Crystal	Space group	Case	Functional	Remark	Equilibrium log₁₀[c_pair/(c_1 c_2)] in dilute solution at 100 °C (c_1 and c_2 for unpaired atoms, all concentrations per host atom)	Equilibrium log₁₀[c_pair/(c_1 c_2)] in dilute solution at 400 °C (c_1 and c_2 for unpaired atoms, all concentrations per host atom)
copper (Cu)	Fm3̄m	Cl_Cu + N_i defect complex, 108-atom host supercell	r2SCAN	not checked against measurements; only an order of magnitude, with no vibrational entropy	5.4	3.4